## aluminum vanadate in P3121
r2SCAN results
static dielectric constant ε_0: 6

## Be4SbI5 in Pmm2
r2SCAN+rVV10 with independent particles and HSE06's gap, at 589 nm results
refractive-index anisotropy Δn at 589 nm (when below the direct energy gap): 0.031
n at 589 nm (for ħω < direct E_g): 2.40